DFT results

When Ca₃O₅Sn [I4/mcm, no. 140] is calculated with DFT-PBEsol, the softest optical mode frequency at q = 0 (negative if unstable) is -168.2 cm⁻¹.

We ran DFT-HSE06 on Al₂CrMn [P4/mmm, no. 123] (remark: doubtful) and found that its mean atomic volume is 15.3 Å^3/atom.

When HZnOF [Pmn21] is calculated with DFT-HSE06, the computed Eg is 4.74 eV. Experimentally, HZnOF (Pna21) has an optical gap of 3.6 eV (298 K, direct transition assumed in Tauc analysis, UV-Vis Tauc plot).

When RbKC2O2 [Cmcm] (-1.5% uniaxial strain along [010]) is calculated with TASK, the effective mass of electrons is 0.73 m_0.

When Cu₄HfMg [F4̄3m, no. 216] is calculated with DFT-r2SCAN, the mean atomic volume is 14.1 Å^3/atom.

When MnFe2Pb3 [Cmmm] is calculated with r²SCAN+rVV10, the mean atomic volume is 20.9 Å^3/atom.

When xenon [Fm3̄m, no. 225] is calculated with SevenNet-l3i5+D3(BJ) (machine-learned potential), the bulk elastic modulus is 7 GPa. As measured, Xe (fcc, Fm-3m) has a bulk modulus of 3.6 GPa.

We ran DFT-HSE06 on SrMgTi2N4 [P4mm] and found that its computed Eg is 1.97 eV.